{"formula": "Ag3Ni2Cl10", "sg": "C2/m", "xc": "r2SCAN+U+rVV10", "ρ_calc [g/cm³]": 3.99, "ΔE vs. competing phases [meV atom⁻¹]": 24}
{"formula": "YMg2Si2 (yttrium magnesium silicide)", "sg": "P42/mnm, no. 136", "xc": "r2SCAN meta-GGA", "ρ_calc [g/cm³]": 3.12, "ΔE vs. competing phases [meV atom⁻¹]": 122, "cohesive energy [eV/atom]": 3.74, "N(EF) [per eV per atom]": 0.37}
{"formula": "NiCN2", "sg": "Pnnm, no. 58", "xc": "r2SCAN meta-GGA", "ρ_calc [g/cm³]": 4.30, "ΔE vs. competing phases [meV atom⁻¹]": 132, "cohesive energy [eV/atom]": 5.34}
{"formula": "LaEuO2I2", "sg": "P4mm, no. 99", "xc": "r2SCAN meta-GGA", "ρ_calc [g/cm³]": 5.96, "ΔE vs. competing phases [meV atom⁻¹]": 13, "cohesive energy [eV/atom]": 5.15, "N(EF) [per eV per atom]": 0.55}
{"formula": "NaAuSe2 (sodium gold selenide)", "sg": "P21/c, no. 14", "xc": "r2SCAN+rVV10", "ρ_calc [g/cm³]": 6.66, "ΔE vs. competing phases [meV atom⁻¹]": -45, "cohesive energy [eV/atom]": 3.17}
{"formula": "C2NS2Cl3", "sg": "P-1, no. 2", "xc": "r2SCAN+D4", "ρ_calc [g/cm³]": 2.10, "ΔE vs. competing phases [meV atom⁻¹]": 174}
{"formula": "CsNiCl3 (cesium nickel chloride)", "sg": "P63/mmc, no. 194", "xc": "r2SCAN+U+rVV10", "ρ_calc [g/cm³]": 3.82, "ΔE vs. competing phases [meV atom⁻¹]": -59}
{"formula": "NiFeCr4S8 (nickel iron chromium sulfide)", "sg": "P2/m, no. 10", "xc": "r2SCAN meta-GGA", "ρ_calc [g/cm³]": 4.19, "ΔE vs. competing phases [meV atom⁻¹]": 25, "cohesive energy [eV/atom]": 4.24}
{"formula": "P2SeS", "sg": "Cc, no. 9", "xc": "r2SCAN+D4", "ρ_calc [g/cm³]": 2.47, "ΔE vs. competing phases [meV atom⁻¹]": 30}
{"formula": "ZnIn2SiP4", "sg": "I-42m, no. 121", "xc": "r2SCAN+rVV10", "ρ_calc [g/cm³]": 4.22, "cohesive energy [eV/atom]": 3.59}
{"formula": "GaCrSe3 (gallium chromium selenide)", "sg": "Fddd, no. 70", "xc": "DFT (PBE)", "ρ_calc [g/cm³]": 5.36, "ΔE vs. competing phases [meV atom⁻¹]": 63, "cohesive energy [eV/atom]": 3.44}
{"formula": "Sm(OH)S·H2O", "sg": "Cm, no. 8", "xc": "vdW-DF-cx", "ρ_calc [g/cm³]": 4.14, "ΔE vs. competing phases [meV atom⁻¹]": 39}